DFT results

1. O at an interstitial site in a-InGaZnO4, at a site where it rests at charge 0 as a peroxide ion, with O bonded to Ga at 1.99 Å, Zn at 2.06 Å, In at 2.30 Å, and O bonded to Zn at 1.99 Å, Zn at 2.20 Å: HISS (remark: a learned potential made the glass; not checked against measurements, and a related check on crystals missed; one site in one model) transition level below conduction band (0/-2) 1.75 eV, transition level above valence band (0/-2) 1.52 eV